DFT results

| Compound | Symmetry | Case | Method | Seebeck coefficient at 300 K (doping 1e+18 per cm³) [μV/K] | Seebeck coefficient at 300 K (doping 1e+19 per cm³) [μV/K] | Seebeck coefficient at 300 K (doping 1e+20 per cm³) [μV/K] | Seebeck coefficient at 300 K (doping 1e+21 per cm³) [μV/K] |
|---|---|---|---|---|---|---|---|
| ZnSiAsP | Cc, #9 | holes | r2SCAN with spin–orbit coupling | 398 | 222 | 115 | 50 |